Computed values

When the reaction Pt(MeCp)(CH3)3(g) + 18 N2O(g) → Pt(s) + 9 CO2(g) + 8 H2(g) + 18 N2(g) is calculated with optB88-vdW//rev-vdW-DF2 (remark: this method missed its lab check, putting depositions too far uphill), the reaction energy (electronic) is -42.35 eV, the Gibbs free energy of reaction at 200 °C and 1 bar partial pressure of each gas is -54.73 eV, the Gibbs free energy of reaction at 300 °C and 1 bar partial pressure of each gas is -56.85 eV and the Gibbs free energy of reaction at 400 °C and 1 bar partial pressure of each gas is -59.03 eV.

We ran optB88-vdW//rev-vdW-DF2 on the reaction Rh(C2H4)2(acac)(g) + 3/14 CH3OH(g) → Rh(s) + 5/7 Hacac(g) + 17/7 C2H4(g) + 3/14 HCHO(g) + 4/7 CO(g) (Hacac: acetylacetone (enol), acac: acetylacetonate) (remark: this method missed its lab check, putting depositions too far uphill) and found that its reaction energy (electronic) is 1.26 eV, its Gibbs free energy of reaction at 200 °C and 1 bar partial pressure of each gas is -1.02 eV, its Gibbs free energy of reaction at 300 °C and 1 bar partial pressure of each gas is -1.45 eV and its Gibbs free energy of reaction at 400 °C and 1 bar partial pressure of each gas is -1.87 eV.

When the reaction Ni(Me-amd)2(g) + 4 NH3(g) → Ni(s) + 8 HCN(g) + 11 H2(g) (Me-amd: N,N'-dimethylacetamidinate) is calculated with rev-vdW-DF2 (remark: this method missed its lab check, putting depositions too far uphill), the reaction energy (electronic) is 15.25 eV, the Gibbs free energy of reaction at 200 °C and 1 bar partial pressure of each gas is 3.47 eV, the Gibbs free energy of reaction at 300 °C and 1 bar partial pressure of each gas is 1.58 eV and the Gibbs free energy of reaction at 400 °C and 1 bar partial pressure of each gas is -0.32 eV.